Crystal  Symmetry  System  Functional  Energy of formation [eV]
Ti4Cr2Ge5  Ibam, No. 72  neutral Ti monovacancy, Ti-rich  DFT (r2SCAN)  2.14
Sr2DyTaO6  P21/c  neutral O vacancy, O-rich  DFT (r2SCAN)  7.03
Gd3CuO6  P-1, No. 2  neutral Gd monovacancy, Gd-rich  DFT (r2SCAN)  11.97
Ag2ZnSiTe4  I-4  neutral Te vacancy, Te-rich  r2SCAN+rVV10  2.14
LuV2O6  P-1, No. 2  neutral vanadium monovacancy, V-rich  r2SCAN+U  6.93
Y3Mg3N  Fd-3m, No. 227  neutral N monovacancy, N-rich  DFT (r2SCAN)  3.24
CaPd2In7  I4/mmm, No. 139  neutral Ca monovacancy, Ca-rich  DFT (r2SCAN)  2.00
Ca5Ge3O11  C2/m  neutral O vacancy, O-rich  hybrid DFT (HSE06)  3.43
CaNiP2O7  P-1  neutral O vacancy, O-rich  r2SCAN+U  4.26
Ag2GeSeS2  Cmc21, No. 36  neutral Ag monovacancy, Ag-rich  DFT (r2SCAN)  0.83
CaAg2Al3  P6/mmm, No. 191  neutral Ca monovacancy, Ca-rich  DFT (PBEsol)  3.13
ordered In0.5Al0.5N  P21, No. 4  neutral Al monovacancy, Al-rich  DFT (r2SCAN)  9.29
Gd2SiO5  P21/c  neutral O vacancy, O-rich  DFT (r2SCAN)  5.68
Zr54Os17  Immm  neutral Os vacancy, Os-rich  DFT (r2SCAN)  2.47
Ca4PtZn3  Pmm2, No. 25  neutral Zn monovacancy, Zn-rich  DFT (r2SCAN)  0.81
Cu2CdSiSe2S2  C2, No. 5  neutral S monovacancy, S-rich  DFT (r2SCAN)  2.78